Calculated properties

Within r²SCAN, the (103) face of SrRu2As2 in I4/mmm (terminated by Ru over As) is found to have a tensile surface stress τ averaged over in-plane directions of 0.9 N/m.
The (001) face of BaNi2Ge in Pmmn (terminated by Ba over Ni2Ge) was studied in r²SCAN, where its tensile surface stress τ averaged over in-plane directions equals 1.1 N/m.
The (001) face of GdGa in Cmcm (terminated by GdGa over GdGa) was studied in r²SCAN, where its tensile surface stress τ averaged over in-plane directions equals 1.1 N/m.
The (101) face of La2SbN in P4/nmm (terminated by Sb over La) was studied in r2SCAN+rVV10, where its tensile surface stress τ averaged over in-plane directions equals 1.4 N/m.
Within r²SCAN, the (131) face of NdNiGe3 in Cmmm (terminated by NiGe3 over 2 Nd) is found to have a tensile surface stress τ averaged over in-plane directions of -0.1 N/m.
The (001) face of marcasite-type ruthenium diantimonide (terminated by RuSb2 over RuSb2) was studied in r²SCAN, where its tensile surface stress τ averaged over in-plane directions equals 0.9 N/m.
Within r²SCAN, the (001) face of Sr2Sb2O2S3 in C2/m (terminated by a half-occupied layer of S over Sb) is found to have a tensile surface stress τ averaged over in-plane directions of -0.1 N/m.
Within r2SCAN+rVV10, the (010) surface of SrGa2Te4 in Cccm (ending in half a plane of Sr over Te) is found to have a tensile surface stress τ averaged over in-plane directions of -0.2 N/m.
Within r²SCAN, the (110) face of β-Mn-type Mo3Co2N (terminated by a half-occupied layer of Mo2N2 over Mo) is found to have a tensile surface stress τ averaged over in-plane directions of 1.0 N/m.
Within r2SCAN+rVV10, the (10-10) face of Ba2Zn2Bi2O in P6_3/mmc (terminated by a half-occupied layer of Ba over Zn2Bi2O) is found to have a tensile surface stress τ averaged over in-plane directions of -0.3 N/m.
The (111) surface of C18H32MnN2O8P2 in P-1 (ending in half a plane of H over H) was studied in r2SCAN+rVV10, where its tensile surface stress τ averaged over in-plane directions equals 0.0 N/m.
The (40-1) face of BaTe2F10 in C2/c (terminated by F (out of 3 F) over TeF (out of TeF2), F (out of TeF2), 2 F (out of 3 F) and Ba) was studied in r2SCAN+rVV10, where its tensile surface stress τ averaged over in-plane directions equals 0.0 N/m.
Within r²SCAN, the (131) face of FePt2 in Cmcm (terminated by FePt2 over FePt2) is found to have a tensile surface stress τ averaged over in-plane directions of 3.2 N/m.
Within r²SCAN, the (0001) face of NASICON-type CdZr4(PO4)6 (terminated by Zr over 3 O) is found to have a tensile surface stress τ averaged over in-plane directions of 2.8 N/m.
Within r²SCAN, the (100) surface of YAgS2 in Pnma (ending in S over Ag) is found to have a tensile surface stress τ averaged over in-plane directions of 0.7 N/m.
Within r²SCAN, the (110) face of cubic rhenium(VI) oxide in Pm-3m (terminated by a half-occupied layer of O over ReO) is found to have a tensile surface stress τ averaged over in-plane directions of -2.7 N/m.